{"formula": "PdSc₃Ge₃", "sg": "C2/m", "xc": "DFT (r2SCAN)", "reflectivity for light of wavelength 450 nm [%]": 45, "reflectivity for light of wavelength 550 nm [%]": 47, "reflectivity for light of wavelength 633 nm [%]": 46, "reflectivity for light of wavelength 650 nm [%]": 46}
{"formula": "PdIrTi₄", "sg": "P4/mmm", "xc": "DFT (r2SCAN)", "reflectivity for light of wavelength 450 nm [%]": 56, "reflectivity for light of wavelength 550 nm [%]": 60, "reflectivity for light of wavelength 633 nm [%]": 58, "reflectivity for light of wavelength 650 nm [%]": 58}
{"formula": "AgMg₂La₈", "sg": "C2/m", "xc": "DFT (r2SCAN)", "reflectivity for light of wavelength 450 nm [%]": 63, "reflectivity for light of wavelength 550 nm [%]": 69, "reflectivity for light of wavelength 633 nm [%]": 69, "reflectivity for light of wavelength 650 nm [%]": 69}
{"formula": "Y₄SiTe₂S", "sg": "P2/m", "xc": "r2SCAN+rVV10", "reflectivity for light of wavelength 450 nm [%]": 30, "reflectivity for light of wavelength 550 nm [%]": 31, "reflectivity for light of wavelength 633 nm [%]": 34, "reflectivity for light of wavelength 650 nm [%]": 34}
{"formula": "La4CuZn3", "sg": "P4/mmm", "xc": "DFT (r2SCAN)", "reflectivity for light of wavelength 450 nm [%]": 63, "reflectivity for light of wavelength 550 nm [%]": 61, "reflectivity for light of wavelength 633 nm [%]": 57, "reflectivity for light of wavelength 650 nm [%]": 57}
{"formula": "Al₂InPt₈", "sg": "C2/m", "xc": "DFT (r2SCAN)", "reflectivity for light of wavelength 450 nm [%]": 55, "reflectivity for light of wavelength 550 nm [%]": 60, "reflectivity for light of wavelength 633 nm [%]": 62, "reflectivity for light of wavelength 650 nm [%]": 63}
{"formula": "AlFe₄Sc", "sg": "F-43m", "xc": "DFT (r2SCAN)", "reflectivity for light of wavelength 450 nm [%]": 49, "reflectivity for light of wavelength 550 nm [%]": 54, "reflectivity for light of wavelength 633 nm [%]": 56, "reflectivity for light of wavelength 650 nm [%]": 57}
{"formula": "TiPd2Ag", "sg": "P4/mmm", "xc": "DFT (r2SCAN)", "reflectivity for light of wavelength 450 nm [%]": 50, "reflectivity for light of wavelength 550 nm [%]": 53, "reflectivity for light of wavelength 633 nm [%]": 57, "reflectivity for light of wavelength 650 nm [%]": 56}
{"formula": "In₂Rh₃La₅", "sg": "I2₁3", "xc": "DFT (r2SCAN)", "reflectivity for light of wavelength 450 nm [%]": 52, "reflectivity for light of wavelength 550 nm [%]": 49, "reflectivity for light of wavelength 633 nm [%]": 45, "reflectivity for light of wavelength 650 nm [%]": 45}
{"formula": "Au₅Pd₆S", "sg": "Immm", "xc": "DFT (r2SCAN)", "reflectivity for light of wavelength 450 nm [%]": 52, "reflectivity for light of wavelength 550 nm [%]": 57, "reflectivity for light of wavelength 633 nm [%]": 61, "reflectivity for light of wavelength 650 nm [%]": 61}
{"formula": "Zn₄PtPd₃Sr₂", "sg": "P-4m2", "xc": "DFT (r2SCAN)", "reflectivity for light of wavelength 450 nm [%]": 51, "reflectivity for light of wavelength 550 nm [%]": 66, "reflectivity for light of wavelength 633 nm [%]": 70, "reflectivity for light of wavelength 650 nm [%]": 69}
{"formula": "Fe₂ScP₂", "sg": "I4/mmm", "xc": "DFT (r2SCAN)", "reflectivity for light of wavelength 450 nm [%]": 41, "reflectivity for light of wavelength 550 nm [%]": 44, "reflectivity for light of wavelength 633 nm [%]": 42, "reflectivity for light of wavelength 650 nm [%]": 42}
{"formula": "MgNi4Au", "sg": "F-43m", "xc": "DFT (r2SCAN)", "reflectivity for light of wavelength 450 nm [%]": 56, "reflectivity for light of wavelength 550 nm [%]": 57, "reflectivity for light of wavelength 633 nm [%]": 62, "reflectivity for light of wavelength 650 nm [%]": 62}
{"formula": "Au₄Ag₂Pt", "sg": "C2/m", "xc": "DFT (r2SCAN)", "reflectivity for light of wavelength 450 nm [%]": 53, "reflectivity for light of wavelength 550 nm [%]": 62, "reflectivity for light of wavelength 633 nm [%]": 67, "reflectivity for light of wavelength 650 nm [%]": 68}
{"formula": "Pu2ClF6", "sg": "Immm", "xc": "r2SCAN+U", "reflectivity for light of wavelength 450 nm [%]": 8, "reflectivity for light of wavelength 550 nm [%]": 9, "reflectivity for light of wavelength 633 nm [%]": 9, "reflectivity for light of wavelength 650 nm [%]": 9}
{"formula": "RhCaAs₂", "sg": "Cmcm", "xc": "DFT (r2SCAN)", "reflectivity for light of wavelength 450 nm [%]": 43, "reflectivity for light of wavelength 550 nm [%]": 46, "reflectivity for light of wavelength 633 nm [%]": 48, "reflectivity for light of wavelength 650 nm [%]": 49}
{"formula": "Au₂Mg₂Sr", "sg": "I4/mmm", "xc": "DFT (r2SCAN)", "reflectivity for light of wavelength 450 nm [%]": 71, "reflectivity for light of wavelength 550 nm [%]": 75, "reflectivity for light of wavelength 633 nm [%]": 70, "reflectivity for light of wavelength 650 nm [%]": 69}
{"formula": "ZnTi₃", "sg": "Pm-3n", "xc": "DFT (r2SCAN)", "reflectivity for light of wavelength 450 nm [%]": 59, "reflectivity for light of wavelength 550 nm [%]": 64, "reflectivity for light of wavelength 633 nm [%]": 65, "reflectivity for light of wavelength 650 nm [%]": 65}
{"formula": "IrFeZr₂", "sg": "P4/mmm", "xc": "DFT (r2SCAN)", "reflectivity for light of wavelength 450 nm [%]": 48, "reflectivity for light of wavelength 550 nm [%]": 50, "reflectivity for light of wavelength 633 nm [%]": 51, "reflectivity for light of wavelength 650 nm [%]": 52}
{"formula": "BaScIn", "sg": "P4/nmm", "xc": "DFT (r2SCAN)", "reflectivity for light of wavelength 450 nm [%]": 43, "reflectivity for light of wavelength 550 nm [%]": 45, "reflectivity for light of wavelength 633 nm [%]": 45, "reflectivity for light of wavelength 650 nm [%]": 45}
{"formula": "AgPtMg₃", "sg": "Cmcm", "xc": "DFT (r2SCAN)", "reflectivity for light of wavelength 450 nm [%]": 66, "reflectivity for light of wavelength 550 nm [%]": 65, "reflectivity for light of wavelength 633 nm [%]": 71, "reflectivity for light of wavelength 650 nm [%]": 72}
{"formula": "CuNi₃", "sg": "P6₃/mmc", "xc": "DFT (r2SCAN)", "reflectivity for light of wavelength 450 nm [%]": 62, "reflectivity for light of wavelength 550 nm [%]": 68, "reflectivity for light of wavelength 633 nm [%]": 68, "reflectivity for light of wavelength 650 nm [%]": 68}
{"formula": "InZr₄C₂Se", "sg": "P-6m2", "xc": "DFT (r2SCAN)", "reflectivity for light of wavelength 450 nm [%]": 38, "reflectivity for light of wavelength 550 nm [%]": 50, "reflectivity for light of wavelength 633 nm [%]": 50, "reflectivity for light of wavelength 650 nm [%]": 50}
{"formula": "Al₈Ag₃Ca₃", "sg": "Immm", "xc": "DFT (r2SCAN)", "reflectivity for light of wavelength 450 nm [%]": 61, "reflectivity for light of wavelength 550 nm [%]": 60, "reflectivity for light of wavelength 633 nm [%]": 60, "reflectivity for light of wavelength 650 nm [%]": 60}
{"formula": "Ru2AlGe", "sg": "Pmma", "xc": "DFT (r2SCAN)", "reflectivity for light of wavelength 450 nm [%]": 45, "reflectivity for light of wavelength 550 nm [%]": 37, "reflectivity for light of wavelength 633 nm [%]": 29, "reflectivity for light of wavelength 650 nm [%]": 27}
{"formula": "Tm2In", "sg": "P63/mmc", "xc": "DFT (r2SCAN)", "reflectivity for light of wavelength 450 nm [%]": 44, "reflectivity for light of wavelength 550 nm [%]": 48, "reflectivity for light of wavelength 633 nm [%]": 56, "reflectivity for light of wavelength 650 nm [%]": 57}
{"formula": "Au₂Cs₃Br₇", "sg": "I4/mmm", "xc": "r2SCAN+rVV10", "reflectivity for light of wavelength 450 nm [%]": 11, "reflectivity for light of wavelength 550 nm [%]": 7, "reflectivity for light of wavelength 633 nm [%]": 16, "reflectivity for light of wavelength 650 nm [%]": 19}
{"formula": "Pd7InAs2", "sg": "I4/mmm", "xc": "DFT (r2SCAN)", "reflectivity for light of wavelength 450 nm [%]": 53, "reflectivity for light of wavelength 550 nm [%]": 59, "reflectivity for light of wavelength 633 nm [%]": 63, "reflectivity for light of wavelength 650 nm [%]": 64}
{"formula": "TiPdCd", "sg": "P4/nmm", "xc": "DFT (r2SCAN)", "reflectivity for light of wavelength 450 nm [%]": 55, "reflectivity for light of wavelength 550 nm [%]": 64, "reflectivity for light of wavelength 633 nm [%]": 69, "reflectivity for light of wavelength 650 nm [%]": 67}
{"formula": "SnIr₅Y₂Si₂", "sg": "P4/mbm", "xc": "DFT (r2SCAN)", "reflectivity for light of wavelength 450 nm [%]": 41, "reflectivity for light of wavelength 550 nm [%]": 50, "reflectivity for light of wavelength 633 nm [%]": 57, "reflectivity for light of wavelength 650 nm [%]": 58}
{"formula": "Ru₂KP₂", "sg": "I4/mmm", "xc": "DFT (r2SCAN)", "reflectivity for light of wavelength 450 nm [%]": 39, "reflectivity for light of wavelength 550 nm [%]": 33, "reflectivity for light of wavelength 633 nm [%]": 29, "reflectivity for light of wavelength 650 nm [%]": 29}
{"formula": "RhMgGe", "sg": "P4/nmm", "xc": "DFT (r2SCAN)", "reflectivity for light of wavelength 450 nm [%]": 48, "reflectivity for light of wavelength 550 nm [%]": 49, "reflectivity for light of wavelength 633 nm [%]": 51, "reflectivity for light of wavelength 650 nm [%]": 51}